Calculated properties

compound & space group & system & method & remark & result \\
\hline
Al1 Ti2 W1 & P4/mmm & - & optB88-vdW & - & electronic DOS in a window of about ±0.2 eV centered on the Fermi energy 0.613 states/eV per atom; avg. Fermi velocity v$_{F}$ 3.861 10⁵ m/s \\
Ca4Zn3In & I4/mmm & (100) surface, 7.8 Å film & DFT (PBEsol) & - & electronic DOS in a window of about ±0.2 eV centered on the Fermi energy 0.864 states/eV per atom \\
Ge1 N1 Ni1 Sr1(100) & P4/nmm & t$_{film}$ = 5.6 Å & DFT (r2SCAN) & doubtful & electronic DOS in a window of about ±0.2 eV centered on the Fermi energy 0.452 states/eV per atom \\
Ga2 Sr1 Zn1 & Cmcm & - & DFT (r2SCAN) & - & electronic DOS in a window of about ±0.2 eV centered on the Fermi energy 0.319 states/eV per atom \\
Nb1 Pd8 Ti2(100) & C2/m & t$_{film}$ = 13.2 Å & hybrid DFT (HSE06) & - & electronic DOS in a window of about ±0.2 eV centered on the Fermi energy 0.481 states/eV per atom \\
Hf2 N4 Ti1 Zr1(11-20) & R-3m & t$_{film}$ = 7.9 Å & rev-vdW-DF2 & - & electronic DOS in a window of about ±0.2 eV centered on the Fermi energy 0.536 states/eV per atom \\
Ni2Sn3 & P63/mmc & (0001) surface, 6.2 Å film & TASK & - & electronic DOS in a window of about ±0.2 eV centered on the Fermi energy 0.493 states/eV per atom \\
Cu1 Ge1 Sr1(11-20) & P6$_{3}$/mmc & t$_{film}$ = 8.3 Å & DFT (LDA) & - & electronic DOS in a window of about ±0.2 eV centered on the Fermi energy 0.902 states/eV per atom \\
ZrCuGa & P-6m2 & (11-20) surface, 4.1 Å film & DFT (PBEsol) & - & electronic DOS in a window of about ±0.2 eV centered on the Fermi energy 1.278 states/eV per atom \\
As1 Sc1 Y1(101) & P4/nmm & t$_{film}$ = 3.6 Å & DFT (r2SCAN) & - & electronic DOS in a window of about ±0.2 eV centered on the Fermi energy 1.307 states/eV per atom \\
Mn1 Sn2 Te4(100) & C2/m & t$_{film}$ = 13.5 Å & DFT (PBEsol) & - & electronic DOS in a window of about ±0.2 eV centered on the Fermi energy 0.420 states/eV per atom; spin polarization around the Fermi energy 28.73 %; largest local spin magnetic moment μ$_{spin}$ 3.690 μ_B \\
TaGeSb & P4/nmm & (100) surface, 7.4 Å film & DFT (r2SCAN) & - & electronic DOS in a window of about ±0.2 eV centered on the Fermi energy 0.740 states/eV per atom \\
SrRuSi2 & P21/m & (010) surface, 8.1 Å film & hybrid DFT (HSE06) & - & electronic DOS in a window of about ±0.2 eV centered on the Fermi energy 0.471 states/eV per atom \\
Ga2 Hf1 Zr2(101) & P4/mbm & t$_{film}$ = 11.5 Å & DFT (r2SCAN) & - & electronic DOS in a window of about ±0.2 eV centered on the Fermi energy 0.931 states/eV per atom \\
Ba2 Cu1 Zn1 & P6$_{3}$/mmc & - & DFT (r2SCAN) & - & electronic DOS in a window of about ±0.2 eV centered on the Fermi energy 0.859 states/eV per atom \\
Al6 Sc2 Y1(10-10) & P6/mmm & t$_{film}$ = 13.4 Å & SG4 & - & electronic DOS in a window of about ±0.2 eV centered on the Fermi energy 0.551 states/eV per atom \\
C1 Hf1 N1 Ta1 & R-3m & - & r2SCAN+SOC & - & electronic DOS in a window of about ±0.2 eV centered on the Fermi energy 0.274 states/eV per atom \\
Ba1 Ca1 Sb1 & P4/nmm & - & DFT (PBEsol) & - & electronic DOS in a window of about ±0.2 eV centered on the Fermi energy 1.603 states/eV per atom \\
Mo4BSi & P4/mcc & (101) surface, 5.5 Å film & DFT (PBEsol) & - & electronic DOS in a window of about ±0.2 eV centered on the Fermi energy 0.677 states/eV per atom \\
Co1 Ni1 Pt2 & P4/mmm & - & rVV10+SOC & - & electronic DOS in a window of about ±0.2 eV centered on the Fermi energy 1.275 states/eV per atom; largest local spin magnetic moment μ$_{spin}$ 1.823 μ_B; largest magnitude of the atomic orbital moment μ$_{L}$ 0.071 μ_B \\
Al1 La1 Zn1(110) & Pnma & t$_{film}$ = 7.9 Å & r2SCAN+SOC & - & electronic DOS in a window of about ±0.2 eV centered on the Fermi energy 0.688 states/eV per atom \\
La3 Pt2 Si4(110) & C2/m & t$_{film}$ = 7.8 Å & OFR2 & - & electronic DOS in a window of about ±0.2 eV centered on the Fermi energy 0.631 states/eV per atom \\
Fe1 Sb1 Zr1 & P6$_{3}$mc & - & hybrid DFT (HSE06) & - & electronic DOS in a window of about ±0.2 eV centered on the Fermi energy 0.323 states/eV per atom; spin polarization around the Fermi energy -39.32 %; largest local spin magnetic moment μ$_{spin}$ 2.522 μ_B \\
Bi1 Cu1 & Pmma & nanosheet, 1-layer & HSE06+D3(BJ) & - & electronic DOS in a window of about ±0.2 eV centered on the Fermi energy 0.233 states/eV per atom \\
Ir3 Ru1(11-20) & R-3m & t$_{film}$ = 5.4 Å & TM & - & electronic DOS in a window of about ±0.2 eV centered on the Fermi energy 1.353 states/eV per atom \\
Al3 Co1 Nb2 & - & (10-10)-oriented slab, approximately 13 Å thick, indexed in the unit cell of the ordered structure & DFT (r2SCAN) & - & electronic DOS in a window of about ±0.2 eV centered on the Fermi energy 0.584 states/eV per atom \\
Al1 Pt1 Y2(110) & P4/mmm & t$_{film}$ = 5.0 Å & r2SCAN+D3(BJ)+SOC & - & electronic DOS in a window of about ±0.2 eV centered on the Fermi energy 1.176 states/eV per atom \\
Ag2 Al4 Ga1(11-20) & R-3m & t$_{film}$ = 7.5 Å & hybrid DFT (HSE06) & doubtful & electronic DOS in a window of about ±0.2 eV centered on the Fermi energy 0.246 states/eV per atom \\
C1 Hf4 N3(110) & P4/mmm & t$_{film}$ = 4.5 Å & r2SCAN+D3(BJ)+SOC & doubtful & electronic DOS in a window of about ±0.2 eV centered on the Fermi energy 0.455 states/eV per atom \\
Co2 Nb1 Ni1(0001) & R-3m & t$_{film}$ = 12.3 Å & DFT (r2SCAN) & - & electronic DOS in a window of about ±0.2 eV centered on the Fermi energy 0.613 states/eV per atom; spin polarization around the Fermi energy -48.26 %; largest local spin magnetic moment μ$_{spin}$ 1.331 μ_B \\
Si1 Ti5 & Cmmm & - & r2SCAN+rVV10 & - & electronic DOS in a window of about ±0.2 eV centered on the Fermi energy 0.978 states/eV per atom \\
Ag5 Pt7(100) & P2/m & t$_{film}$ = 17.8 Å & hybrid DFT (HSE06) & - & electronic DOS in a window of about ±0.2 eV centered on the Fermi energy 0.527 states/eV per atom \\